Calculations on Nd3SrN in Pm-3m with DFT-r2SCAN yield a calculated bandgap energy of 0.00 eV.

Calculations on trigonal CsCdBiBr6 in P312, no. 149 with SevenNet-0 (machine-learned potential) (remark: without LO-TO splitting) yield a highest-frequency Γ mode without LO–TO splitting of 142 cm-1.

Calculations on Nb2AlN in R-3m with DFT-r2SCAN yield an E_f of -0.70 eV/atom.

With DFT (LDA), we obtain for hexagonal ScTeH in P-6m2, no. 187 (remark: without LO-TO splitting) a highest-frequency Γ mode without LO–TO splitting of 859 cm-1.

With DFT-r2SCAN, we obtain for rhombohedral In3B2P2Sb3 in R3m, no. 160 (remark: without LO-TO splitting) a highest-frequency Γ mode without LO–TO splitting of 540 cm-1.

With PBEsol+SOC, we obtain for PbGe3 in R-3m (remark: doubtful: it includes the strain energy of another functional's geometry) an E_f of 0.19 eV/atom.

With DFT-r2SCAN, we obtain for orthorhombic SrHfO3 in Cmcm, no. 63 (biaxially strained by +2% in the (001) plane, cell otherwise fixed) an E_strained − E_unstrained of 12.94 meV/atom and a mean biaxial stress (tension positive) of 7.282 GPa.

With DFT-r2SCAN, we obtain for orthorhombic TaZr2TiN4 in Cmmm, no. 65 an E_f of -1.67 eV/atom.

With DFT-PBEsol, we obtain for rhombohedral ordered Sn2.5Si1.5Pb in R3m, no. 160 a DOS near E_F (about ±0.2 eV) of 0.339 states/eV per atom.

With HISS+SOC, we obtain for SrCa4CdTe6 in C2/m a calculated bandgap energy of 2.21 eV.

Calculations on monoclinic ordered TiSi0.5Ge0.5 in P2/m, no. 10 with optB88-vdW (remark: doubtful: it includes the strain energy of another functional's geometry) yield an E_f of -0.45 eV/atom.

With r2SCAN+rVV10, we obtain for monoclinic Pd2GeO6 in C2/m, no. 12 a lattice constant a of 12.23 angstrom, a b lattice parameter of 2.971 angstrom, a c lattice constant of 5.565 angstrom, a calculated density of 6.307 g/cm³, a nearest-neighbor distance averaged over all atoms of 1.951 angstrom and a lattice angle β of the conventional cell of 96.67 deg.